DFT results

La₂Cu₃AgGe₄ (#115) was studied in r2SCAN meta-GGA, where its resistivity times mean free path along worst axis equals 28.3 ×10⁻¹⁶ Ω m². Within r2SCAN meta-GGA, NaAg₂AsO₄ (#121) is found to have a field gradient Vzz (As) of 0.047 ×10²¹ V/m², a field gradient's asymmetry (As) of 0.00, a quadrupole coupling size (As) of 0.350 MHz, a highest NQR line (As) of 0.175 MHz, a field gradient Vzz (O) of 12.4 ×10²¹ V/m² and a field gradient's asymmetry (O) of 0.14. Within r2SCAN meta-GGA, Pd5Pt4Si4 (I4/m) is found to have a shear modulus of 51.4 GPa, a Young's modulus of 142 GPa, a Poisson ratio of 0.38, a density of 12.6 g/cm³, a hydrostatic bulk modulus of 192 GPa and a universal anisotropy index of 0.69. Within r²SCAN+rVV10, Cs₂Pb₂S₃ (#14) is found to have an electrons per atom (filled shells, Cs 5p) of 6.0, a band centre from the valence band top (filled shells, Cs 5p) of -8.42 eV, an electrons per atom (filled shells, Pb 6s) of 1.8, a band centre from the valence band top (filled shells, Pb 6s) of -7.43 eV, an electrons per atom (filled shells, Pb 6p) of 1.8 and an electrons per atom (filled shells, S 3p) of 4.9. Within r²SCAN+rVV10, MnCrTe₄ (#10) is found to have a sizes of spin moments (with spin-orbit coupling, Mn) of 3.59 μB, a sizes of spin moments (with spin-orbit coupling, Cr) of 3.09 μB and a sizes of spin moments (with spin-orbit coupling, Te) of 0.17 μB. V₆O₅F₁₉ (#8) was studied in r²SCAN+U+rVV10, where its mean electron effective mass equals 9.70 electron masses. Within r²SCAN+U, alpha-MnB₂O₄ is found to have a largest spin moment within a sphere of 4.22 μB, a mean spin splitting in the top 1 eV of filled states of 0.013 eV, a mean spin splitting in the bottom 1 eV of empty states of 0.009 eV and a best other order less best altermagnet of 0.6 meV per magnetic atom. SrAg₆As₂ (#123) was studied in r2SCAN meta-GGA (remark: metallic, and in good metals electrons carry most of the heat), where its bulk over shear modulus equals 3.19, its longitudinal sound speed equals 3.57 km/s, its transverse sound speed equals 1.68 km/s, its mean sound speed equals 1.89 km/s, its Debye temperature equals 207 K and its minimum lattice thermal conductivity equals 0.52 W/(m K). Within r2SCAN meta-GGA, BaCuAlGe₂ (#119) is found to have an absorption of a small sphere in water (400 to 700 nm) of 13 μm²/μm³ and an absorption of a small sphere in water (700 to 1350 nm) of 5.3 μm²/μm³. Within r²SCAN+rVV10, CsCuS (#62) is found to have a hole mass (along b) of 0.24 m_e, a hole mass (along a) of 7.7 m_e and a hole mass (along c) of 10 m_e. Within r²SCAN+rVV10, AlCl₃ (#12) is found to have a gap slope with pressure of -126 meV/GPa, a calculated gap slope with log volume of 2.50 eV, a calculated least direct gap slope with log volume of 1.99 eV and a hydrostatic bulk modulus of 19.9 GPa. Within r²SCAN+U+rVV10, MnH2Cl6 (C2/c) is found to have a hole mass (at 11° from a) of 2.0 m_e, a hole mass (along b) of 3.5 m_e and a hole mass (at 11° from the normal to the ab plane) of 8.6 m_e.